Computed values

We ran PBEsol on HSE06 geometries on a pair made of a missing tin atom and a hydrogen interstitial in rutile stannic oxide (charge -2, spin 1/2, about C1 symmetry, nucleus: Sn with 6 O at 2.06 to 2.08 Å, 3.58 Å from the atom with the most spin) (remark: the isotropic part lacks core polarization) and found that its a_iso(¹¹⁹Sn) is 30.6 MHz and its axial hyperfine parameter b(¹¹⁹Sn) in A∥ = a + 2b is -0.82 MHz.